{"formula": "ScPtSn", "sg": "P-62m, no. 189", "xc": "DFT-r2SCAN", "ΔH_f [eV per atom]": -1.07}
{"formula": "Ba2FeReO6", "sg": "P63mc, no. 186", "xc": "DFT-r2SCAN", "signed distance to the hull of all other phases (positive above) [meV atom⁻¹]": 27, "density of states at the Fermi level [per eV per atom]": 0.28}
{"formula": "MnTeO5", "sg": "P-1, no. 2", "xc": "r2SCAN+U", "ΔH_f [eV per atom]": -1.29}
{"formula": "CaI2", "sg": "P-3m1", "xc": "r2SCAN+rVV10", "volume per atom [Å³/atom]": 40.2}
{"formula": "K3GaAs2", "sg": "Ibam, no. 72", "xc": "rev-vdW-DF2", "magnetic moment per atom [μB/atom]": 0.00}
{"formula": "HgPtSe3", "sg": "P-31c, no. 163", "xc": "r2SCAN+rVV10", "volume per atom [Å³/atom]": 23.1}
{"formula": "CaZnGe", "sg": "P63/mmc", "xc": "DFT-r2SCAN", "volume per atom [Å³/atom]": 21.6}
{"formula": "KInTe2", "sg": "I4/mcm, no. 140", "xc": "an optimally tuned hybrid with spin-orbit coupling", "calculated bandgap energy [eV]": 1.98}
{"formula": "RbTlCl2", "sg": "Fm-3m, no. 225", "xc": "DFT-r2SCAN", "mass per unit volume [g/cm^3]": 5.11, "signed distance to the hull of all other phases (positive above) [meV atom⁻¹]": 15, "cohesive energy E_c [eV per atom]": 3.04}
{"formula": "Zn3FeSe4", "sg": "P-4m2", "xc": "DFT-r2SCAN", "largest atomic magnetic moment [μB]": 3.29, "magnetization [T]": 0.00, "energy of the lowest non-ferromagnetic order relative to the ferromagnetic state [meV per magnetic atom]": -151}
{"formula": "LaGaSb2", "sg": "C2221, no. 20", "xc": "DFT-PBE", "magnetic moment per atom [μB/atom]": 0.00}
{"formula": "InAsF6", "sg": "R-3", "xc": "HSE06 under pressure (with r2SCAN's cells and pressures)", "volume deformation potential a_V of the smallest direct HSE06 gap [eV]": 3.74}
{"formula": "Ca2Be2ZrN4", "sg": "P21/c", "xc": "DFT-r2SCAN", "mass per unit volume [g/cm^3]": 3.91, "signed distance to the hull of all other phases (positive above) [meV atom⁻¹]": 54, "cohesive energy E_c [eV per atom]": 5.51}
{"formula": "CsFe2O3F", "sg": "P6322, no. 182", "xc": "DFT-PBE", "mass per unit volume [g/cm^3]": 3.74, "signed distance to the hull of all other phases (positive above) [meV atom⁻¹]": 0, "cohesive energy E_c [eV per atom]": 4.67}
{"formula": "Sc3PbO", "sg": "Pm-3m", "xc": "DFT-PBE", "ΔH_f [eV per atom]": -1.36}
{"formula": "Ba3Cu2Mn4S8", "sg": "C2/m, no. 12", "xc": "DFT-r2SCAN", "ΔH_f [eV per atom]": -1.39}